DFT results

When an O atom (bonded to 3 Mo of the surface) of reacted SOCl2 (split into S (on Mo), O (on Mo) and 2 × Cl (on Mo)) on clean Mo(110) surface (areal coverage of 0.89 per square nanometer) is calculated with r²SCAN+rVV10 (remark: other products may be lower), the shortest bond length O-Mo (to the surface) is 2.01 Å, the longest bond length O-Mo (to the surface) is 2.05 Å and the height above the adsorbate-free surface's top heavy atom is 1.2 Å.